Q: What does LAK on r2SCAN geometries give for an O atom (neighbours Ga at 1.87 Å (which has 5 O), Ga at 1.90 Å (4 O), Ga at 1.90 Å (3 O); 2.95 Å from the defect) at an O vacancy with one H 2.3 Å away (charge 0; as H on metal; the missing O was bonded to 1 In and 2 Ga; the metals nearest to the vacant site are Ga at 1.7 Å, Ga at 2.0 Å, In at 2.2 Å, Zn at 3.1 Å and Ga at 3.2 Å) in amorphous 1:4:1 indium-gallium-zinc oxide (remark: not checked against measurements; a learned potential made the glass; this form is never the stable one in HSE06)?
A: The isotropic component of the ¹⁷O hyperfine tensor is -68.2 MHz, the smallest-magnitude principal value of the ¹⁷O hyperfine tensor is -59.3 MHz, the ¹⁷O HFC tensor principal value of intermediate magnitude is -59.4 MHz and the ¹⁷O hyperfine tensor eigenvalue of greatest magnitude is -85.8 MHz.

Task: estimate the HSE06 on r2SCAN geometries result for an O atom (neighbours Zn at 1.92 Å (which has 3 O), In at 2.14 Å (6 O), In at 2.16 Å (4 O), Zn at 2.16 Å (4 O); 2.55 Å from the defect) at an O vacancy with one H 2.6 Å away (charge 0; as H on metal; the missing O was bonded to 3 In and 1 Zn; the metals nearest to the vacant site are In at 1.8 Å, Zn at 1.9 Å, In at 2.2 Å, In at 2.7 Å and In at 3.4 Å) in a-InZnO (In:Zn = 2:1) (remark: not checked against measurements; a learned potential made the glass; the structure isn't a minimum in HSE06; it may ionize in a larger cell; this form is never the stable one in HSE06).
Answer: isotropic component of the ¹⁷O hyperfine tensor -38.3 MHz, smallest-magnitude principal value of the ¹⁷O hyperfine tensor -29.6 MHz, ¹⁷O HFC tensor principal value of intermediate magnitude -29.8 MHz and ¹⁷O hyperfine tensor eigenvalue of greatest magnitude -55.6 MHz